antifluorite Li2S(110) slab, 6.1 Å thin film | r2SCAN | electron affinity (EA): 1.88 eV
Mo4SSe7 (P3m1, #156), V_Mo× center (site 1 of 4), 36 atoms/cell | PBE+D3(BJ) (remark: doubtful: the moment doesn't fit the electron count, so bands are partly filled on this k-mesh) | computed HOMO-LUMO gap: 0.000 eV
Hf4TiC2N3 (Cm), neutral Ti-on-Hf antisite (site 1 of 4), 30-atom cell | PBEsol | density of states within about 0.4 eV of the Fermi energy: 0.242 states/eV per atom
MoWSeTe3 (P3m1, #156), Li_i× center, 24 atoms/cell | rev-vdW-DF2 | computed largest energy gap near the Fermi level: 0.680 eV | computed HOMO-LUMO gap: 0.000 eV
PdFeMnSi(110) slab (F-43m, #216), 4.1 Å thin film | RPBE | density of states within about 0.2 eV of the Fermi energy: 0.797 states/eV per atom | spin polarization near the Fermi level: -34.88 % | largest local spin magnetic moment μ_spin: 3.907 μB
C15 Zn2Zr (Fd-3m, #227), Nb_Zr center, on 1 of 8 sublattice sites | rev-vdW-DF2 | density of states within about 0.4 eV of the Fermi energy: 0.951 states/eV per atom
Mg4Se3Te(010) slab (Cm, #8), 10.7 Å thin film | HSE06 | electron affinity (EA): 3.16 eV
Ti2SeS(100) slab (Imm2, #44), 5.0 Å thin film | r2SCAN | work function φ: 3.91 eV